Cd$_{2}$SBr$_{2}$ in I-4m2
functional: HSE06+D3
computed E$_{gap}$: 3.0 eV

NbO2I in Ama2
functional: HSE06 hybrid DFT
computed E$_{gap}$: 1.5 eV

Sn$_{2}$Cu$_{2}$ThSr in P-3m1
functional: r2SCAN meta-GGA
computed E$_{gap}$: 0.0 eV

BaCrH4 in P4/mmm
functional: r2SCAN meta-GGA
computed E$_{gap}$: 0.0 eV

RbLiBeF4 in F-43m
functional: r2SCAN meta-GGA
computed E$_{gap}$: 7.2 eV

TiIn$_{2}$F$_{6}$ in Fm-3m
functional: r2SCAN+rVV10
computed E$_{gap}$: 2.9 eV

Al$_{2}$YLuO$_{6}$ in Pmc2$_{1}$
functional: DD-r2SCANH with spin-orbit coupling
computed E$_{gap}$: 8.9 eV

AgP$_{3}$ in I-42d
functional: r2SCAN meta-GGA
computed E$_{gap}$: 0.8 eV